DFT results

- Sr2TiCrO6 in Fm-3m, S substituting for O, 1 in 24: HSEsol net spin moment of the cell 8 μB, largest spin moment on one atom 1.780 μB
- 8H-silicon carbide, palladium dopant on a silicon site (PdSi) (site 1 of 4), 12.5% Pd-doped: PBEsol (remark: doubtful) net spin moment of the cell 0.272 μB, largest spin moment on one atom 0.095 μB
- NaUO₄ in R-3m, neutral uranium vacancy (VU), 24-atom host supercell: r2SCAN+SOC net spin moment of the cell 3.916 μB, largest spin moment on one atom 0.786 μB, largest orbital moment on one atom, in size 0.019 μB
- langasite Ba₃Fe₃Si₂TaO₁₄, neutral silicon vacancy (VSi), 46-atom host supercell: PBEsol (remark: not the ground state) net spin moment of the cell 28 μB, largest spin moment on one atom 3.698 μB
- cesium hydride in P-6m2, neutral cesium vacancy (VCs), 36-atom host supercell: MGGAC (remark: doubtful: the moment doesn't fit the electron count, so bands are partly filled on this k-mesh) net spin moment of the cell 0.744 μB, largest spin moment on one atom 0.024 μB
- SrCaAl₄O₈ in Imm2, nitrogen dopant on an oxygen site (NO) (site 1 of 3), 1-in-24 replacement: PBEsol net spin moment of the cell 1 μB, largest spin moment on one atom 0.598 μB
- Nb3Ni5Sb5 in P1, Mn substituting for Nb (site 1 of 2), 1 in 6: LDA (remark: doubtful: the moment doesn't fit the electron count, so bands are partly filled on this k-mesh) net spin moment of the cell 2.12 μB, largest spin moment on one atom 3.297 μB
- CaB₂GeO₆ in R-3, chromium dopant on a germanium site (CrGe), 1-in-4 replacement: PBEsol+U+SOC net spin moment of the cell 2 μB, largest spin moment on one atom 2.115 μB, largest orbital moment on one atom, in size 0.027 μB